compound; symmetry; method; remark; E_form [eV atom⁻¹]
Cs2AuCl; R-3m; r2SCAN+D3(BJ); doubtful: it includes the strain energy of another functional's geometry; -1.27
As5Ti4; No. 87; HSE06; -; -0.85
Al3LaPt2; No. 191; PET-OMAD-S (machine-learned potential); -; -0.94
As3Ga6N2Sb; No. 1; PBEsol; -; -0.17